Computed values

When the reaction O-H* + AlMe2(OiPr) → O-AlMe(OiPr)* + CH4 (AlMe2(OiPr) = isopropoxodimethylaluminium) on amorphous SiO2 with 4.1 OH per nm² (1.45 nm² cell, gas at 10 Pa) is calculated with transition-state theory on ωB97M-V//r2SCAN+rVV10 (remark: r2SCAN+rVV10 missed its lab check on sticking probabilities; one patch of a glass that a learned potential made; the adsorbed and transition states count from slightly different forms of the surface; the slab has a lower form; with estimated vibrations), the log10 of the site-normalised net rate (s⁻¹) at 150 °C, parallel reactions not considered is 3.0, the log10 of the site-normalised net rate (s⁻¹) at 250 °C, parallel reactions not considered is 4.2, the log10 of the site-normalised net rate (s⁻¹) at 350 °C, parallel reactions not considered is 3.6 and the log10 of the site-normalised net rate (s⁻¹) at 450 °C, parallel reactions not considered is 2.7.
We ran transition-state theory on rev-vdW-DF2//r2SCAN+rVV10 on the reaction Hf(MeCp)2Me(OMe) → C14H19HfO* + H* (by C-H scission; Hf(MeCp)2Me(OMe) = methoxo(methyl)bis(methylcyclopentadienyl)hafnium) at a full inhibitor layer of (dimethylamino)trimethylsilane (bound by SiMe3(NMe2) → SiC5H14N* + ½ H2; 1.9 per nm²), less one molecule per cell, on bare (0001) face of ruthenium (1.57 nm² supercell, gas pressure 10 Pa) (remark: not checked against measurements; an unconfirmed saddle; other bonds change too; the inhibitors move aside, over an unknown barrier; with estimated vibrations) and found that its log10 of the site-normalised net rate (s⁻¹) at 150 °C, parallel reactions not considered is 4.1, its log10 of the site-normalised net rate (s⁻¹) at 250 °C, parallel reactions not considered is 4.1 and its log10 of the site-normalised net rate (s⁻¹) at 350 °C, parallel reactions not considered is 4.0.
We ran transition-state theory on optB88-vdW//r2SCAN+rVV10 on the reaction MoCl5 → MoCl4* + Cl* at a full inhibitor layer of trichloro(propyl)silane (bound by Si(nPr)Cl3 → SiC3H7Cl2* + Cl*; 1.7 per nm²), less one molecule per cell, on clean TiN(100) surface (1.78 nm² supercell, gas pressure 10 Pa) (remark: not checked against measurements; an unconfirmed saddle; its electronic state is in doubt; the product can fall back, so it assumes a further step that takes 1 s; with estimated vibrations) and found that its log10 of the site-normalised net rate (s⁻¹) at 250 °C, parallel reactions not considered is -0.4, its log10 of the site-normalised net rate (s⁻¹) at 400 °C, parallel reactions not considered is -0.2 and its log10 of the site-normalised net rate (s⁻¹) at 550 °C, parallel reactions not considered is 0.0.
We ran transition-state theory on optB88-vdW//r2SCAN+rVV10 on the reaction acetone → acetone* (bound by its C and its O) on non-crystalline Al$_2$O$_3$ with 7.2 surface OH groups per square nanometer (1.11 nm² supercell, gas pressure 10 Pa) (remark: r2SCAN+rVV10 missed its lab check on sticking probabilities; a lower path may exist; includes a surface proton's move; one patch of a glass that a learned potential made; the product can fall back, so it assumes a further step that takes 1 s; the slab has a lower form) and found that its log10 of the site-normalised net rate (s⁻¹) at 150 °C, parallel reactions not considered is -7.8, its log10 of the site-normalised net rate (s⁻¹) at 250 °C, parallel reactions not considered is -9.2, its log10 of the site-normalised net rate (s⁻¹) at 350 °C, parallel reactions not considered is -10.2 and its log10 of the site-normalised net rate (s⁻¹) at 450 °C, parallel reactions not considered is -10.9.
When the reaction Mo(CO)6 → Mo(CO)5* + CO* at a full inhibitor layer of benzenethiol (bound by PhSH → C6H5* + S* + ½ H2; 2.0 per nm²) on bare (110) face of tungsten (1.48 nm² supercell, gas pressure 10 Pa) is calculated with transition-state theory on rev-vdW-DF2//r2SCAN+rVV10 (remark: not checked against measurements; with estimated vibrations), the log10 of the site-normalised net rate (s⁻¹) at 150 °C, parallel reactions not considered is -10.9, the log10 of the site-normalised net rate (s⁻¹) at 250 °C, parallel reactions not considered is -9.3 and the log10 of the site-normalised net rate (s⁻¹) at 350 °C, parallel reactions not considered is -8.2.
When the reaction [C4H11N]* + MoCl5 → [C4H11N]·MoCl5 at a full inhibitor layer of butylamine (bound by BuNH2 → C4H11N*; 1.7 per nm²), less one molecule per cell, on non-crystalline Si$_3$N$_4$ with 4.3 surface NH$_2$ and 4.3 surface NH per square nanometer (1.16 nm² supercell, gas pressure 10 Pa) is calculated with transition-state theory on r2SCAN+rVV10 (remark: not checked against measurements; its edge-sharing tetrahedra may be unusually reactive; one patch of a glass that a learned potential made; the slab has a lower form; with estimated vibrations), the log10 of the site-normalised net rate (s⁻¹) at 250 °C, parallel reactions not considered is -8.6, the log10 of the site-normalised net rate (s⁻¹) at 400 °C, parallel reactions not considered is -4.9 and the log10 of the site-normalised net rate (s⁻¹) at 550 °C, parallel reactions not considered is -4.3.
We ran transition-state theory on ωB97M-V//r2SCAN+rVV10 on the reaction [C2H2N3]* + Hf(NMe2)4 → NMe2* + [C2H2N3]Hf(NMe2)3* (Hf(NMe2)4 = tetrakis(dimethylamido)hafnium) at a full inhibitor layer of 1,2,4-triazole (bound by triazole + OH* → C2H2N3* + H2O; 4.2 per nm²) on amorphous HfO2 with 6.7 OH per nm² (1.19 nm² cell, gas at 10 Pa) (remark: not checked against measurements; an unconfirmed saddle; one patch of a glass that a learned potential made; the product can fall back, so it assumes a further step that takes 1 s; with estimated vibrations) and found that its log10 of the site-normalised net rate (s⁻¹) at 150 °C, parallel reactions not considered is -9.0, its log10 of the site-normalised net rate (s⁻¹) at 250 °C, parallel reactions not considered is -11.2 and its log10 of the site-normalised net rate (s⁻¹) at 350 °C, parallel reactions not considered is -12.7.